Computed values

Cr₃MnSn₂ (P4mm)
functional: HSE03
elastic constant C33: 307.3 GPa
elastic constant C44: 83.16 GPa
Poisson's ratio (Hill average): 0.300
longitudinal speed of sound in a polycrystal: 5.916 km/s
transverse speed of sound in a polycrystal: 3.161 km/s
elastic Debye temperature: 437.6 K